Calculated properties

We ran optB88-vdW//rev-vdW-DF2 on the elementary step MoO(NH$_2$)Cl$_3$* → MoOCl$_3$* + NH$_2$* on the Mo/N termination of β-Mo$_2$N(001) (remark: the same calculation in rev-vdW-DF2 missed its lab check) and found that its E$_a$ from the adsorbed reactant is 0.85 eV.